Computed values

YPdAl₃ [P2₁/m] / DFT (r2SCAN) / interband ε2 (0.5 eV): 50 / interband ε2 (0.75 eV): 42 / interband ε2 (1 eV): 30 / interband ε2 (1.25 eV): 25 / interband ε2 (1.5 eV): 22 / interband ε2 (2 eV): 23
La2MgPd4Zn3 [P-4m2] / DFT (r2SCAN) / electrons per atom (filled shells, La 5d): 2.2 / band centre from the Fermi level (filled shells, La 5d): -2.40 eV / electrons per atom (filled shells, La 4f): 0.2 / band centre from the Fermi level (filled shells, La 4f): -1.98 eV / electrons per atom (filled shells, Pd 4d): 9.5 / band centre from the Fermi level (filled shells, Pd 4d): -3.27 eV
BaW(PO₄)₂ [C2/m] / hybrid DFT (HSE06) / sizes of the largest moments within atomic spheres (W): 0.91 μB
Sc [R-3m] / DFT (r2SCAN) / electrons per atom (filled shells, Sc 3d): 1.9 / band centre from the Fermi level (filled shells, Sc 3d): -0.91 eV
RaOsF₆ [R-3m] / DFT (r2SCAN) / electron density of states mass: 16 m_e / effective density of conduction states at 300 K: 1.6e+21 per cm³ / distance to the next conduction band of its spin: 0.00 eV / distance to the conduction bottom of the other spin: 2.29 eV / hole mass: 22 m_e / hole density of states mass: 16 m_e
Mn₂Pd₃Al [P2/m] / DFT (r2SCAN) / energy of formation: -0.66 eV/atom
Na₂LiTaS₄ [P-42m] / r2SCAN+rVV10 / energy above hull: 106 meV/atom / cohesive energy: 4.32 eV/atom / density: 2.14 g/cm³ / formation energy with spin-orbit coupling: -1.250 eV/atom
Y₂CrFe [R3m] / DFT (r2SCAN) / volume: 24.3 Å³/atom
LiBaCu₂P₂ [P-3m1] / DFT (r2SCAN) / colour CIELAB (L*): 58 / colour CIELAB (a*): 4 / colour CIELAB (b*): -2 / colour CIELAB (C*): 5
ordered Rb₂AuI₀.₅Br₀.₅ [P2/m] / hybrid DFT (HSE06) / theoretical least direct gap: 3.39 eV / theoretical band gap with spin-orbit coupling: 3.34 eV / theoretical least direct gap with spin-orbit coupling: 3.34 eV
Tl₃OI [P6₃/mmc] / hybrid DFT (HSE06) / theoretical least direct gap: 1.83 eV / theoretical band gap with spin-orbit coupling: 1.59 eV / theoretical least direct gap with spin-orbit coupling: 1.59 eV
Gd2HgPb3 [Cmmm] / DFT (r2SCAN) / states at Fermi level with spin-orbit coupling: 0.48 per eV per atom
V₃Fe₅B₂ [P4/mbm] / DFT (r2SCAN) / states at the Fermi level per eV per atom of its element (V 3d): 0.46 / states at the Fermi level per eV per atom of its element (Fe 3d): 0.41 / states at the Fermi level per eV per atom of its element (B 2p): 0.066
Ra₂EuMoO₆ [Fm-3m] / DFT (r2SCAN) / nearest neighbours (Mo–O): 1.95 Å / nearest neighbours (Eu–O): 2.35 Å / nearest neighbours (Ra–O): 3.05 Å
InGeNbO₆ [P4₂nm] / DFT (r2SCAN) / electron density of states mass: 1.1 m_e / effective density of conduction states at 300 K: 2.7e+19 per cm³ / distance to the next conduction band: 0.89 eV / hole mass: 1.8 m_e / hole density of states mass: 1.8 m_e / effective density of valence states at 300 K: 6e+19 per cm³
Y₃Mg₃NiPt₂ [P-62m] / DFT (r2SCAN) / nearest neighbours (Mg–Ni): 2.66 Å / nearest neighbours (Mg–Pt): 2.86 Å / nearest neighbours (Y–Pt): 2.99 Å